- Al2SbP (I-42d): mBEEF (remark: doubtful: it includes the strain energy of another functional's geometry) mixing energy relative to AlP and AlSb in the P42/mnm structure 81.88 meV/atom